Simulation summary

CCSD(T)//ωB97X-D3(BJ) run on dissociative attachment process e + AsCl2Br → Br⁻ + AsCl2 in the gas phase (remark: not checked against measurements) finished: 0 K thermochemical threshold energy = -0.73 eV
PBE0-D3(BJ)//ωB97X-D3(BJ) run on gas-phase dissociative electron attachment e⁻ + GaCl(NEtMe) → GaCl + NEtMe⁻ (remark: not checked against measurements) finished: 0 K thermochemical threshold energy = 0.32 eV
CCSD(T)//ωB97X-D3(BJ) run on Cl atom elimination from BFCl2 upon gas-phase electron capture to leave the BFCl⁻ anion (remark: not checked against measurements) finished: 0 K thermochemical threshold energy = 3.72 eV
PBE0-D3(BJ)//ωB97X-D3(BJ) run on electron-impact fragmentation of IrF(CO) gas into the cation Ir(CO)⁺ and the atomic anion F⁻ (remark: not checked against measurements) finished: 0 K thermochemical threshold energy = 9.53 eV